Calculated properties

compound & symmetry & system & functional & remark & effective mass enhancement \\
\hline
BaFeRhP$_2$(100) slab & #119 & 7.7 Å thick film & PBEsol+DMFT & doubtful: the result may have an error that comes from the set-up or the analysis & 4.324 \\
WCoGe & P-62m & (10-10) surface, 10.4 Å film & PBEsol+DMFT & doubtful: the cells may differ in a second way, such as a distortion that only some of them made, so their differences needn't come from the stated change & 1.267 \\